Formula	Space group	Case	Theory	Remark	Conduction-band effective mass [mₑ]	measured
Rb2Ag2Ti2PN3	Fmm2	-	PW91	-	0.45	-
ordered Sn0.5Si0.5O2	P321	-	PBE	-	0.50	-
CsI	Fm-3m	(001) in-plane biaxial strain of -3%	PBEsol	-	0.33	unstrained CsI (CsCl type, Pm-3m): electron mass = 0.96 m_e (polaron mass)
ordered InGa0.5Al0.5O3	R3	uniaxially strained by -0.75% along [1-100]	PBEsol	-	0.23	-
Na2Mn2AsSb	P4mm	-	PBEsol	doubtful: the gap is so narrow that the bands may be inverted	2.13	-
ZnMgFeH6	F-43m	-	PBEsol	-	0.85	-
ZnSiO3	C2/m	uniaxially strained by -1.5% along [010]	PBEsol	-	0.34	-
AlB2N3	R32	at 2 GPa	rVV10	doubtful	0.68	-